Computed values

Co [Fm-3m, no. 225] | r²SCAN on rescaled PBEsol geometries | bulk density of states at the Fermi level: 0.623 states/(eV atom)